r2SCAN+rVV10 run on (011̄2) surface of α-AlF₃ at its hexacoordinate site, top Al atom (originally bonded to 6 F) carrying 2 CF3COO (the surface has 2 F fewer), 1.92 nm² cell (remark: a state may be metastable) finished: Bader charge of the Al atom = 2.65 e, total Bader charge of the ligands = -1.71 e, outward displacement of the Al atom = -0.06 Å, length of the Al atom's shortest bond to the surface = 1.78 Å, number of the Al atom's remaining bonds to the surface = 4